Simulation summary

PBEsol ΔSCF on r2SCAN+rVV10 geometries run on surface-hydroxylated m-HfO2(-111) (2.3 OH_t and 2.3 OH_br per nm²), Hf atom (bonded to 4 N, and to 2 O of the surface) of intact adsorbed Hf(NMe2)4, areal coverage of 0.76 per square nanometer (remark: its lab check passed, but had no case like this; at best metastable, as a reacted form is lower; less sure for a transition metal in a compound) finished: core-level Hf 4f7/2 binding-energy shift (relative to the substrate's own line) = -0.38 eV